[HSE06 on r²SCAN geometries] a-InGaZnO4 model prepared by cooling at 3 K/ps, Ga atom (bonded to 4 O; to 5 O without the defect; 2.44 Å from the defect) at interstitial H (charge -1; as a hydroxyl; nearest metals Ga at 2.4 Å, Ga at 2.4 Å, Zn at 2.5 Å, In at 3.1 Å and In at 3.2 Å) (remark: such values missed their lab check; a learned potential made the glass; metals trap two of the electrons, and in HSE06 such forms are almost never as stable as charge +1; includes a lasting rearrangement of the glass): quadrupole interaction constant C_Q of the ⁷¹Ga nucleus = 26.6 MHz